DFT results

Within hybrid DFT (HSE06), oxygen interstitial near the heterointerface of an amorphous HfO2 film on amorphous In2O3 (a-In2O3 side, 2.3 Å from interface 2, nearest neighbors 1 In and 1 O (q = +2), 3 In (q = -2)) (remark: one site in one model; a metastable level; the glass itself may hold the carrier; the defect moves or rebonds away from this site; not converged with the cell's size; its depth differs with its charge; this method missed its lab check) is found to have an ε(-1/-2) − E_VBM, a-In2O3 of 1.72 eV, a thermodynamic transition level (-1/-2), energy below the conduction band minimum of amorphous In2O3 of 0.32 eV, an ε(-1/-2) − E_VBM, a-HfO2 of 1.76 eV and a thermodynamic transition level (-1/-2), energy below the conduction band minimum of amorphous HfO2 of 3.80 eV.